Calculated properties

Task: estimate the DFT-LDA result for K₄F₃Br (Pmmm, orthorhombic) (remark: doubtful).
Answer: hole effective mass (harmonic mean over directions) 1.437 m_e

Task: estimate the GGA-PBEsol result for AcLaTl₂Te₃Se (C2/m, monoclinic).
Answer: hole effective mass (harmonic mean over directions) 0.269 m_e

Q: What does TASK give for C24H12Cl6 (P-1) (remark: doubtful)?
A: The hole effective mass (harmonic mean over directions) is 3.629 m_e.

Task: estimate the r2SCAN+D3(BJ) result for C₁₂H₁₀CuN₁₂ (P1̄, triclinic) (biaxially strained by +1.5% in the (001) plane) (remark: doubtful).
Answer: hole effective mass (harmonic mean over directions) 2.813 m_e

Task: estimate the r²SCAN result for strontium peroxide (Pnma, orthorhombic) (+1.5% (010) biaxial strain, out-of-plane dimension fixed).
Answer: hole effective mass (harmonic mean over directions) 1.691 m_e, E_strained − E_unstrained 2.880 meV per atom and mean in-plane stress σ_∥ (positive = tensile) 2.043 GPa

Task: estimate the r2SCAN+D3(BJ) result for zirconium molybdate (C2/m, monoclinic) (under uniaxial strain of +1.6% in the [001] direction, other dimensions fixed).
Answer: hole effective mass (harmonic mean over directions) 2.270 m_e, E_strained − E_unstrained -0.023 meV per atom and uniaxial normal stress (compression negative) 0.285 GPa

Task: estimate the TASK result for C₃₈H₂₂ (P2₁/c, monoclinic) (external pressure of 0.5 GPa).
Answer: hole effective mass (harmonic mean over directions) 3.231 m_e

Q: What does rev-vdW-DF2 give for ZrP₂O₆H₂ (P3̄m1, trigonal) (biaxially strained by +1.6% in the (0001) plane)?
A: The hole effective mass (harmonic mean over directions) is 1.921 m_e, the E_strained − E_unstrained is 3.914 meV per atom and the mean in-plane stress σ_∥ (positive = tensile) is 3.233 GPa.

Q: What does vdW-DF-cx give for PbH₃BrClF (Pnma, orthorhombic) (in the SnH₃BrClF lattice)?
A: The hole effective mass (harmonic mean over directions) is 2.869 m_e.

Q: What does rev-vdW-DF2 give for InAl₃P₃Sb (Pmm2, orthorhombic) (remark: doubtful)?
A: The hole effective mass (harmonic mean over directions) is 0.245 m_e.

Task: estimate the r²SCAN result for SnTiO₃ (R3̄c, rhombohedral).
Answer: hole effective mass (harmonic mean over directions) 0.440 m_e and median of the energy distribution of optical transitions 4.967 eV

Task: estimate the AK13 result for AgGa₂S₃Cl (Cm, monoclinic) (remark: doubtful).
Answer: hole effective mass (harmonic mean over directions) 1.063 m_e

Q: What does DFT-LDA give for Be₆CdHgTe₈ (F4̄3m, cubic)?
A: The hole effective mass (harmonic mean over directions) is 0.281 m_e.

Q: What does GLLB-SC give for defect chalcopyrite mercury gallium selenide (uniaxially strained by +2% along [001])?
A: The hole effective mass (harmonic mean over directions) is 0.300 m_e.

Q: What does TASK give for GaAlPSb (P4̄m2, tetragonal)?
A: The hole effective mass (harmonic mean over directions) is 0.224 m_e.

Q: What does r2SCAN+D3(BJ) give for C₁₂H₁₂S₄ (P2₁/c, monoclinic)?
A: The hole effective mass (harmonic mean over directions) is 0.858 m_e.

Q: What does r2SCAN+rVV10 give for Ge₃Cl₂Br₄ (P3̄m1, trigonal) (biaxially strained by +1.2% in the (0001) plane) (remark: doubtful)?
A: The hole effective mass (harmonic mean over directions) is 1.148 m_e.

Task: estimate the r²SCAN result for Ba2Si3O8 (P21) (+1.5% biaxial strain in the (001) plane) (remark: doubtful).
Answer: hole effective mass (harmonic mean over directions) 5.208 m_e

Task: estimate the r2SCAN+rVV10 result for carbon disulfide (P4₂/mnm, tetragonal) (biaxially strained by +0.75% in the (001) plane) (remark: doubtful).
Answer: hole effective mass (harmonic mean over directions) 1.212 m_e

Q: What does TM give for ScAl₅B₂N₈ (P3m1, trigonal)?
A: The hole effective mass (harmonic mean over directions) is 1.091 m_e.

Q: What does r²SCAN give for MgGeIn₂Sb₂O₈ (Cm, monoclinic) (remark: doubtful)?
A: The hole effective mass (harmonic mean over directions) is 2.600 m_e.

Q: What does GGA-PBEsol give for BaSrSe2O8 (P-3m1) (remark: doubtful)?
A: The hole effective mass (harmonic mean over directions) is 2.874 m_e.

Task: estimate the GGA-PBEsol result for K₃BiAs₆Se₁₂ (P3̄, trigonal) (uniaxially strained by +2% along [11̄00]) (remark: doubtful).
Answer: hole effective mass (harmonic mean over directions) 1.316 m_e

Q: What does revTPSS give for molybdenum diselenide (P6̄m2, hexagonal) (external pressure of 1 GPa)?
A: The hole effective mass (harmonic mean over directions) is 1.280 m_e and the median of the energy distribution of optical transitions is 3.835 eV.
Experiment gives MoSe2 (phase not stated) a hole mass of 0.75 m_e (monolayer, spin-resolved, heavier of two spin-split valence bands).